| compound | space group | case | functional | WF [eV] |
|---|---|---|---|---|
| tetragonal Sc$_{3}$TiIr$_{4}$ intermetallic | P4/mmm | (1 1 0) facet, film thickness 8.7 Å | r2SCAN | 4.26 |